DFT results

Formula, Symmetry, System, Functional, Remark, Result
ilmenite-type ZnSnO3, R-3, "Na substituting for Zn, 1 in 8", r²SCAN, -, total magnetic moment per cell 1 Bohr magnetons; max. atomic spin moment ms 0.049 Bohr magnetons
cubic Y2O3, -, "ruthenium at the yttrium position (Ru_{Y}) (site 1 of 2), site fraction 1/16", MVS, -, total magnetic moment per cell 0.999 Bohr magnetons; max. atomic spin moment ms 0.832 Bohr magnetons
Zr3SiO8, I-42m, "neutral Zr vacancy (4-fold site), 24-atom cell", PBEsol, -, total magnetic moment per cell 4 Bohr magnetons; max. atomic spin moment ms 0.604 Bohr magnetons
Rb2TeBr4I2, I4/m, "selenium at the bromine position (Se_{Br}), site fraction 1/20", PBEsol, -, total magnetic moment per cell 1 Bohr magnetons; max. atomic spin moment ms 0.433 Bohr magnetons
Tl2MoO4, C2, "vanadium at the molybdenum position, site fraction 1/4", SCAN+rVV10, -, total magnetic moment per cell 0.998 Bohr magnetons; max. atomic spin moment ms 0.350 Bohr magnetons
tetragonal SiS2, I-42d, "iron at the silicon position (Fe_{Si}), site fraction 1/8", r2SCAN+rVV10, -, total magnetic moment per cell 4 Bohr magnetons; max. atomic spin moment ms 3.168 Bohr magnetons
rhombohedral Al4C3, -, "chromium at the aluminum position (Cr_{Al}) (4-fold site), site fraction 1/36", TM, -, total magnetic moment per cell 3 Bohr magnetons; max. atomic spin moment ms 2.331 Bohr magnetons
Zr2TiGeO8, P2, "antimony at the germanium position (Sb_{Ge}), site fraction 1/4", PBEsol, -, total magnetic moment per cell 1 Bohr magnetons; max. atomic spin moment ms 0.142 Bohr magnetons
MgCd7S8, P3m1, "silver at the cadmium position (Ag_{Cd}) (site 2 of 3), site fraction 1/14", WC, doubtful, total magnetic moment per cell 0.483 Bohr magnetons; max. atomic spin moment ms 0.094 Bohr magnetons
In2CrMnO6, P1, "N substituting for O (site 4 of 6), 1 in 18", PBEsol, -, total magnetic moment per cell 20 Bohr magnetons; max. atomic spin moment ms 3.378 Bohr magnetons
Ag2CoAlF7, Imma, "neutral vacant silver site (Va_{Ag}) (4-fold site), 44 atoms per supercell", r²SCAN, -, total magnetic moment per cell 13 Bohr magnetons; max. atomic spin moment ms 2.880 Bohr magnetons
AgCNS, Pnnm, "germanium at the nitrogen position (Ge_{N}), site fraction 1/8", PBEsol, -, total magnetic moment per cell 1 Bohr magnetons; max. atomic spin moment ms 0.150 Bohr magnetons
Ba2Mn2As2O, C2/m, "neutral vacant oxygen site (Va_{O}), 28 atoms per supercell", r2SCAN+rVV10, -, total magnetic moment per cell 0.000 Bohr magnetons; max. atomic spin moment ms 4.289 Bohr magnetons
PuO2, Fm-3m, "neutral Li interstitial, 24-atom cell", v2-sregTM, -, total magnetic moment per cell 33 Bohr magnetons; max. atomic spin moment ms 4.316 Bohr magnetons
Cu2ZnSiS4, Pmn21, "Sb substituting for Si, 1 in 4", WC, -, total magnetic moment per cell 0.988 Bohr magnetons; max. atomic spin moment ms 0.173 Bohr magnetons
Ca5CoO6, C2/m, "neutral native calcium interstitial (Ca_{i}), 36 atoms per supercell", r²SCAN, -, total magnetic moment per cell 7 Bohr magnetons; max. atomic spin moment ms 2.622 Bohr magnetons
Tl2InTiCl6, R-3, "Mn substituting for Ti, 1 in 4", MS-PBEl, -, total magnetic moment per cell 7 Bohr magnetons; max. atomic spin moment ms 4.507 Bohr magnetons
MnAl, Pm-3m, "arsenic at the aluminum position (As_{Al}), site fraction 1/16", PBEsol, doubtful, total magnetic moment per cell 27.11 Bohr magnetons
Hf4CrN3, P6_3/mmc, "carbon at the nitrogen position (C_{N}) (site 2 of 2), 16.7% C-doped", AM05, doubtful, total magnetic moment per cell 4.264 Bohr magnetons
antifluorite Mg2Ge, Fm-3m, "phosphorus at the magnesium position (P_{Mg}), site fraction 1/16", HSE06, doubtful, total magnetic moment per cell 0.250 Bohr magnetons; max. atomic spin moment ms 0.004 Bohr magnetons
KNaLi2S2, P4mm, "neutral vacant lithium site (Va_{Li}), 24 atoms per supercell", AM05, -, total magnetic moment per cell 1 Bohr magnetons; max. atomic spin moment ms 0.243 Bohr magnetons
CdTe, -, "nickel at the cadmium position (Ni_{Cd}), site fraction 1/16", r²SCAN, -, total magnetic moment per cell 2 Bohr magnetons; max. atomic spin moment ms 1.163 Bohr magnetons
Ge4SSe3, -, "indium at the germanium position (In_{Ge}) (site 1 of 3) in a sheet, site fraction 1/16", r²SCAN, doubtful, total magnetic moment per cell 0.500 Bohr magnetons; max. atomic spin moment ms 0.117 Bohr magnetons
M'-type LuTaO4, -, "cadmium at the lutetium position (Cd_{Lu}), site fraction 1/4", PBEsol, -, total magnetic moment per cell 0.995 Bohr magnetons; max. atomic spin moment ms 0.121 Bohr magnetons